Simulation summary

The (001) surface of Ti2Te3 in C2/m (17.3 Å film) was studied in DFT (r2SCAN), where its surface energy equals 0.32 J/m2.
Within hybrid DFT (HSE06), the (100) NbHfN₂ surface in Pbcm (12.2 Å slab) (remark: doubtful: it includes the strain energy of another functional's geometry) is found to have a surface energy of 2.55 J/m2.
Within hybrid DFT (HSE06), the (110) Y₂CaSe₄ surface in Imma (11.6 Å slab) is found to have a surface energy of 0.39 J/m2.
Within DFT (PBEsol), the (010) SnK₂RbSb₃ surface in Cm (10.8 Å slab) is found to have a surface energy of 0.35 J/m2.